Computed values

With r2SCAN+rVV10, we obtain for ordered Ac2Te0.5Se0.5S2 in P-3m1, no. 164 a total magnetic moment per atom of 0.0 μB/atom.
With DFT (r2SCAN), we obtain for Hg3In2O6 in P6_3/mcm, no. 193 a formation energy from the elements of -1.0 eV/atom.
With DFT (r2SCAN), we obtain for elemental tantalum (Ta) in Pm-3n, no. 223 a bulk modulus B of 207 GPa. Experiment gives Ta (bcc, Im-3m) a bulk modulus of 196 GPa.
With DFT (r2SCAN), we obtain for V4Mn3Al in Im-3m, no. 229 a mean formation energy of a set of vacancies of 1.89 eV.
Calculations on La2NiSi2 in Cmcm, no. 63 with DFT (r2SCAN) yield a formation energy from the elements of -0.6 eV/atom.
With DFT-PBEsol, we obtain for Co2Zn2N in P4/mmm, no. 123 a shear modulus G of 60 GPa and a Young's modulus of elasticity of 164 GPa.
With r2SCAN+rVV10, we obtain for BaYbS2 in R-3m, no. 166 an average volume per atom of 26 A^3/atom.
With G₀W₀@r2SCAN, before the exciton, we obtain for Ba3AlO3NHF in Pnma, no. 62 a calculated G0W0 band gap without excitonic effects of 5.62 eV.
With DFT (r2SCAN), we obtain for LiIr in P-6m2, no. 187 (face: (0 0 1)) a proportion of the equilibrium crystal habit covered by {0001} faces of 14 %.
Calculations on LiMgMnIn14As16 in Fmm2 with r2SCAN+rVV10 yield a calculated energy gap of 0.0 eV.
With DFT (r2SCAN), we obtain for SnGe in F-43m a density ρ of 5.52 g/cc, an E_coh of 3.54 eV/atom and a total density of states (TDOS) at E_F of 0.00 per eV per atom.
With DFT (r2SCAN), we obtain for LiCu4Sn in F-43m, no. 216 a bulk modulus B of 107 GPa.
Calculations on Cs2Be7FeHf8Te8 in P1, no. 1 with r2SCAN+rVV10 yield a bulk modulus B of 43 GPa.
With DFT (r2SCAN), we obtain for SrAl3 in Cmcm, no. 63 a total magnetic moment per atom of 0.0 μB/atom.
Calculations on ordered Mg0.5Hg0.5Ge0.5Si0.5As0.5P1.5 in P1, no. 1 with r2SCAN+rVV10 yield a formation energy from the elements of -0.2 eV/atom.
With DFT (r2SCAN), we obtain for a (210)-oriented surface of TmRhGe in Pnma, no. 62 a work function Φ of 4.0 eV.
Calculations on the (201) surface of TiV2O4 in Cmmm with DFT (r2SCAN) yield a r2SCAN E_ads(NH3, molecular) of -1.02 eV.
Calculations on ordered In0.5Ga0.5Sb in Pmc2_1, no. 26 with r2SCAN+rVV10 yield a bulk modulus B of 50 GPa.
Calculations on ScAl2B4 in R-3m with DFT (r2SCAN) yield a formation energy from the elements of -0.4 eV/atom.
Calculations on a H_i center in Fe7Pd6 in Pbam, no. 55 with DFT (r2SCAN) (remark: in a cell of 26 atoms) yield an E_b of one added H atom of -0.12 eV and a ΔV_rel(H_i) of 3.5 Å³.
With r2SCAN+rVV10, we obtain for In2SbS2 in P-3m1 a density ρ of 4.85 g/cc, a formation energy with respect to competing phases of 47 meV per atom and an E_coh of 3.38 eV/atom.
With hybrid DFT (HSE06), we obtain for La3O3(O2)2 in P2_1/m, no. 11 a calculated direct gap E_g^dir of 0.56 eV.
Calculations on NaYZn(SO4)3 in R3c, no. 161 with DFT (r2SCAN) yield a formation energy from the elements of -2.0 eV/atom.
With DFT (r2SCAN), we obtain for a (110)-oriented surface of Ni9SiTe2 in I4/mmm, no. 139 (spin polarisation off) a work function Φ of 4.3 eV.
Calculations on Na3CdOF3 in P4/mmm with DFT (r2SCAN) yield a formation energy from the elements of -2.5 eV/atom.
With DFT (r2SCAN), we obtain for Na4RuIr3Ge4 in P-4m2, no. 115 a total magnetic moment per atom of 0.0 μB/atom.
With DFT (r2SCAN), we obtain for a (0001)-oriented surface of TlGe3TaO9 in P-6c2, no. 188 a semi-local DFT ionization potential (IP) of 6.87 eV and a semilocal EA of 2.47 eV.
With r2SCAN+rVV10, we obtain for LiBaTeF in P4/nmm, no. 129 a calculated direct gap E_g^dir of 3.02 eV.
Calculations on LiMo3Re3Te8 in P1 with r2SCAN+rVV10 yield a shear modulus G of 24 GPa and a Young's modulus of elasticity of 63 GPa.
With DFT (r2SCAN), we obtain for a (010)-oriented surface of LuScMg4Rh4 in Cmmm, no. 65 a surface energy of 0.6 J/m2.
With DD-RSH-CAM with spin-orbit coupling, we obtain for ordered Cd0.5Zn0.5GeN2 in I-4, no. 82 a calculated E_g^dir − E_g (DD-RSH-CAM) of 0.00 eV.
With DFT (r2SCAN), we obtain for Ir2CuGa3 in C2, no. 5 a density ρ of 13.17 g/cc, a formation energy with respect to competing phases of 75 meV per atom, an E_coh of 4.79 eV/atom and a total density of states (TDOS) at E_F of 0.12 per eV per atom.